First-principles data

Q: What does r²SCAN give for Lu3TlC2 (No. 194) (remark: the magnetic order is undecided)?
A: The maximum magnetic moment on an individual atom is 0.17 μB, the μ_0M_s is 0.10 T, the Fermi-level spin polarization magnitude is 49 % and the energetic preference for ferromagnetism over the lowest-lying alternative ordering is 0.0 meV per magnetic atom.

Q: What does r²SCAN give for KNaS2 (P-62m)?
A: The r2SCAN-calculated ε_inf is 3.16.

Q: What does PBEsol give for CdZnTe2 (I-42d) (compare: elements)?
A: The V0 (PBEsol) is 30.84 A^3/atom and the PBEsol formation energy is -0.390 eV per atom.

Q: What does r²SCAN give for Sc3Ni3Al (Cmcm)?
A: The cell volume per atom is 16.2 A^3/atom.

Task: estimate the r²SCAN+rVV10 result for TlIn7Te4Se16 (I-4).
Answer: shear elastic modulus 18 GPa and E-modulus 43 GPa

Task: estimate the HSE06 result for KSmP2S6 (No. 4) (remark: 4f levels left out).
Answer: calculated min. direct gap 3.57 eV and calculated Eg (with SOC) 3.49 eV

Q: What does r²SCAN give for Cu8Ga7AlO16 (P1)?
A: The bulk modulus B is 75 GPa.

Q: What does r²SCAN give for a (011)-oriented surface of CoNi3Si4 (No. 6) (remark: on the first side of (011), N next to Si, H to Co and Ni)?
A: The E_ads(dissociated NH3, adjacent fragments, r2SCAN) is -1.26 eV.

Q: What does r²SCAN give for a (321)-oriented surface of Fe7Ni (No. 229)?
A: The surface energy γ is 2.66 J m⁻².

Q: What does r²SCAN+rVV10 give for CaLa5Se8 (No. 82)?
A: The bulk modulus B is 66 GPa.

Q: What does HSE06 give for Tl2Ag2GeTe4 (No. 42)?
A: The calculated min. direct gap is 0.90 eV.

Task: estimate the RPA, on RPBE's structures result for a (0001)-oriented surface of ScMgB (No. 164).
Answer: RPA adsorption energy of CO -2.16 eV

Q: What does PBEsol give for a (20-1)-oriented surface of Ti8Si (No. 12)?
A: The surface energy γ is 2.02 J m⁻².

Q: What does the study of adsorption in BEEF-vdW (on RPBE's structures) give for a (001)-oriented surface of Zr3B4 (No. 71)?
A: The Bayesian error estimate for the CO adsorption energy (BEEF-vdW) is 0.29 eV.

Q: What does r²SCAN give for TmCuAl (P-62m)?
A: The formation energy is -0.51 eV per atom.

Q: What does the study of a defect (r²SCAN, against HSE06's band edges) give for Al in an interstitial position in magnesium boronitride (No. 194)?
A: The formation energy of the defect with the Fermi level at mid-gap, under growth conditions that favour it is 1.96 eV and the interstitial E_f at EF = Eg/2 (elemental chemical potential) is 1.00 eV.

Q: What does r²SCAN give for a (111)-oriented surface of L12 Pt3Pb (No. 221)?
A: The workfunction is 4.77 eV.

Task: estimate the r²SCAN result for Gd3RuO7 (No. 36).
Answer: bulk modulus B 133 GPa

Task: estimate the r²SCAN result for a (121)-oriented surface of iron cobaltite (No. 74) (remark: may be polar).
Answer: surface energy γ 1.39 J m⁻²

Task: estimate the HSE06, as a correction to r²SCAN result for a (100)-oriented surface of β-sodium vanadium trioxide (No. 62) (remark: the crystal distorts in a learned potential).
Answer: EA (HSE06) 3.12 eV and ionization energy of the lowest-energy surface (HSE06) 7.77 eV

Q: What does r²SCAN+rVV10 give for Cr4ZnGaC2 (No. 187)?
A: The maximum magnetic moment on an individual atom is 1.45 μB, the μ_0M_s is 0.00 T, the Fermi-level spin polarization magnitude is 0.00 % and the energetic preference for ferromagnetism over the lowest-lying alternative ordering is -77 meV per magnetic atom.

Task: estimate the r²SCAN result for Sc4Ni3Si (No. 25).
Answer: mean formation energy of a set of vacancies 1.12 eV

Task: estimate the r²SCAN result for Sr3Ag8 (No. 71).
Answer: bulk modulus B 47 GPa

Task: estimate the r²SCAN result for HfZr5N6 (C2/m).
Answer: formation energy -1.94 eV per atom